DFT results

VRh3 (P63/mmc), (0001) surface, 6.4 Å film; r2SCAN meta-GGA; electronic density of states near the Fermi level (within about 0.2 eV) 1.164 states/eV per atom
InAu7Ge2 (I4/mmm, no. 139); HSE06 hybrid DFT; electronic density of states near the Fermi level (within about 0.2 eV) 0.294 states/eV per atom
Zr4NbZn5 (P4/mmm), (110) surface, 9.5 Å film; optB88-vdW; electronic density of states near the Fermi level (within about 0.2 eV) 0.843 states/eV per atom
MnCo8(001) surface (I4/mmm, no. 139), d_slab = 6.9 Å; vdW-DF2; electronic density of states near the Fermi level (within about 0.2 eV) 1.230 states/eV per atom; maximum local spin moment 3.602 μ_B